First-principles data

Formula  Case  Theory  Remark  Smallest-magnitude principal value of the ¹¹¹Cd hyperfine tensor [MHz]  Middle-magnitude eigenvalue of the ¹¹¹Cd hyperfine tensor A [MHz]  ¹¹¹Cd principal hyperfine coupling of largest magnitude [MHz]
wurtzite GaN  pair made of Cd substituting for Ga and Sc substituting for Ga, charge 0, spin 1/2, about Cs symmetry, nucleus: Cd with 4 N at 2.14 to 2.28 Å, part of the defect, 2.28 Å from the atom with the most spin  HSE06  the isotropic part lacks core polarization  339  483  483